When SrGaSn [P63/mmc] is calculated with r²SCAN, the ρ is 5.38 g/cm³, the E_hull (compound itself excluded from the hull) is -15 meV/atom, the E_coh is 3.27 eV per atom and the electronic DOS g(E_F) is 0.17 per eV per atom.

In experiments on U2N3 (P-3m1), the density is 12.46 g/cm³ (β, La2O3 type, X-ray density). We ran r²SCAN on U2N3 [P-3m1] and found that its ρ is 12.54 g/cm³, its E_coh is 6.70 eV per atom and its electronic DOS g(E_F) is 0.35 per eV per atom.

We ran r²SCAN+U on A-site-ordered perovskite LaCu3Fe4O12 and found that its ρ is 6.04 g/cm³ and its E_hull (compound itself excluded from the hull) is 23 meV/atom.

We ran r²SCAN+rVV10 on Rb2P2S6 [Immm] and found that its ρ is 2.65 g/cm³, its E_hull (compound itself excluded from the hull) is -62 meV/atom and its E_coh is 3.54 eV per atom.

We ran r²SCAN+rVV10 on MgAl2Te2S2 [R-3m] and found that its ρ is 3.62 g/cm³, its E_hull (compound itself excluded from the hull) is 11 meV/atom and its E_coh is 3.96 eV per atom.

When Ag3AsSe4 [Pmn21] is calculated with r²SCAN, the ρ is 5.86 g/cm³, the E_hull (compound itself excluded from the hull) is 25 meV/atom and the E_coh is 2.81 eV per atom.

When ordered Pd2Sn0.5Si0.5 [Pnma] is calculated with r²SCAN+rVV10, the ρ is 10.24 g/cm³, the E_hull (compound itself excluded from the hull) is 10 meV/atom, the E_coh is 4.99 eV per atom and the electronic DOS g(E_F) is 0.19 per eV per atom.

When RbMnVO4 [P63] is calculated with r²SCAN+rVV10, the ρ is 3.56 g/cm³, the E_hull (compound itself excluded from the hull) is 0 meV/atom and the E_coh is 5.37 eV per atom.

We ran r²SCAN on Na13Pb2 [P-1] and found that its ρ is 2.41 g/cm³, its E_hull (compound itself excluded from the hull) is 36 meV/atom, its E_coh is 1.41 eV per atom and its electronic DOS g(E_F) is 0.33 per eV per atom.

When SmVSb3 [Pbcm] (no spin) is calculated with r²SCAN, the ρ is 7.71 g/cm³ and the electronic DOS g(E_F) is 0.53 per eV per atom.

We ran r²SCAN on Mg3Fe20B6 [Fm-3m] and found that its ρ is 6.64 g/cm³, its E_hull (compound itself excluded from the hull) is 44 meV/atom, its E_coh is 4.78 eV per atom and its electronic DOS g(E_F) is 0.39 per eV per atom.

We ran r²SCAN on Mn2Co2Al7 [C2/m] and found that its ρ is 4.61 g/cm³, its E_hull (compound itself excluded from the hull) is 78 meV/atom, its E_coh is 4.03 eV per atom and its electronic DOS g(E_F) is 0.25 per eV per atom.

When YMn7O12 [Im-3] is calculated with r²SCAN+U, the ρ is 5.38 g/cm³, the E_hull (compound itself excluded from the hull) is 49 meV/atom and the electronic DOS g(E_F) is 0.15 per eV per atom.

When SnO2 (P42/mnm) is measured, the cohesive energy is 1381.1 kJ/mol (enthalpy of atomisation at 298.15 K). When SnO2 (tetragonal, hexagonal or orthorhombic) is measured, the density is 6.95 g/cm³. When SnO2 (tin dioxide) [I-42d] is calculated with r²SCAN, the ρ is 3.73 g/cm³, the E_hull (compound itself excluded from the hull) is 465 meV/atom and the E_coh is 4.38 eV per atom.

We ran r²SCAN+U on NiAsO3 [P1] and found that its ρ is 5.02 g/cm³ and its E_hull (compound itself excluded from the hull) is 55 meV/atom.

We ran r²SCAN on HgZnO2 [R-3m] and found that its ρ is 9.20 g/cm³, its E_hull (compound itself excluded from the hull) is 58 meV/atom and its E_coh is 2.87 eV per atom.

Experiment gives As2Se3 (amorphous) a density of 4.63 g/cm³. Experiment gives As2Se3 (phase not stated) a cohesive energy of 2.93 eV per atom (heats of formation). We ran r²SCAN+rVV10 on As2Se3 (arsenic triselenide) [C2/m] and found that its ρ is 5.31 g/cm³, its E_hull (compound itself excluded from the hull) is 13 meV/atom and its E_coh is 2.96 eV per atom.

We ran r²SCAN on FeRh3Al4 [P4/mmm] and found that its ρ is 7.58 g/cm³, its E_hull (compound itself excluded from the hull) is 13 meV/atom, its E_coh is 5.34 eV per atom and its electronic DOS g(E_F) is 0.15 per eV per atom.

We ran r²SCAN on Y2MnIr3 [P63/mmc] and found that its ρ is 12.59 g/cm³, its E_hull (compound itself excluded from the hull) is 18 meV/atom, its E_coh is 6.28 eV per atom and its electronic DOS g(E_F) is 0.65 per eV per atom.

We ran PBEsol on La3Co [Pnma] and found that its ρ is 7.17 g/cm³, its E_hull (compound itself excluded from the hull) is 1 meV/atom and its electronic DOS g(E_F) is 1.24 per eV per atom.

When triclinic CaSi2O5 is calculated with r²SCAN, the ρ is 3.55 g/cm³, the E_hull (compound itself excluded from the hull) is 62 meV/atom and the E_coh is 6.32 eV per atom.

As measured, ZnCr2Se4 (Fd-3m) has a density of 5.49 g/cm³ (spinel, pycnometric). We ran r²SCAN on spinel ZnCr2Se4 and found that its ρ is 5.51 g/cm³, its E_hull (compound itself excluded from the hull) is -30 meV/atom and its E_coh is 3.52 eV per atom.

When CaNiAs2 [P21/m] is calculated with r²SCAN, the ρ is 5.33 g/cm³, the E_hull (compound itself excluded from the hull) is 28 meV/atom and the electronic DOS g(E_F) is 0.52 per eV per atom.

When Ba2CeTa2N6 [I4/mmm] is calculated with r²SCAN, the ρ is 8.17 g/cm³, the E_hull (compound itself excluded from the hull) is -58 meV/atom and the E_coh is 6.28 eV per atom.